Compound; Symmetry; Method; Mean atomic volume [Å³/atom]
Hf4InAlC2; P-6m2; r2SCAN; 17.1
Mg3Rh2Ga7; C2/c; r2SCAN; 17.3
Mn2Au8Al; C2/m; r2SCAN; 16.9
VNiPt; Imm2; r2SCAN; 12.8
Sr2MgGa2As4; C2/m; r2SCAN; 24.1
CaZnFe(AsO4)2(O2); P-1; r2SCAN+U; 12.3
PbCl6F2; P-1; r2SCAN+rVV10; 24.1
Cs4Au6Se5; P31m; r2SCAN+rVV10; 33.5
Pt3AgGa2; P4/mmm; r2SCAN; 15.2
Sc3Sn; Pm-3m; r2SCAN; 23.0
Sc2Co5InB2; P4/mbm; r2SCAN; 11.8
K2TlYCl6; P21/c; r2SCAN+rVV10; 30.3